Simulation summary

| Compound | Case | Functional | Remark | 0/-1 trap level above the In0.5Ga0.5As valence band edge [eV] | 0/-2 trap level above the In0.5Ga0.5As valence band edge [eV] | -1/-2 trap level above the In0.5Ga0.5As valence band edge [eV] |
|---|---|---|---|---|---|---|
| As dangling bond backed by one each of As, Ga and In, with S in the As position, near the interface of Al2O3 on As-terminated In0.5Ga0.5As(001) | 1.3 Å inside In0.5Ga0.5As from interface 2, where its bottom As-terminated (001) surface meets Al2O3 | r2SCAN | one site in one model; one charge is only metastable; the same calculation in HSE06 missed its lab check | 0.52 | 0.46 | 0.40 |